r2SCAN on HSE06 geometries predicts that Ca on Hf's site next to Si on Hf's site in monoclinic HfO2 (P21/c) (charge -1, spin 1/2, about C1 symmetry) (remark: this charge is never the stable one) has a net spin magnetization summed over all Ca sites of 0.00 electrons, a net spin magnetization summed over all Hf sites of -0.02 electrons, a net spin magnetization summed over all O sites of 1.02 electrons and a net spin magnetization summed over all Si sites of 0.00 electrons. PBEsol on HSE06 geometries predicts that a Ca–vacancy defect pair (Ca<sub>Zr</sub>–V<sub>O</sub>) in baddeleyite (O<sub>2</sub>Zr) (charge -1, spin 1/2, on the O site with 3 Zr at a mean 2.09 Å, about C1 symmetry) has a net spin magnetization summed over all Ca sites of 0.11 electrons, a net spin magnetization summed over all O sites of 0.29 electrons and a net spin magnetization summed over all Zr sites of 0.60 electrons.